r²SCAN+rVV10 gives a surface N atom (bonded to 3 Si, and to Al of the adsorbate; 0.1 Å below the adsorbate-free surface's top heavy atom) beside reacted AlMe2Cl (split into CH3Al (on N), CH3 (on Si) and Cl (on Si)) on bare β-Si3N4(10-10) (coverage 0.76 per nm²) (remark: other products may be lower) a shortest bond length N-Si of 1.79 Å, a longest bond length N-Si of 1.80 Å and a bond length N-Al (to the adsorbate) of 2.22 Å.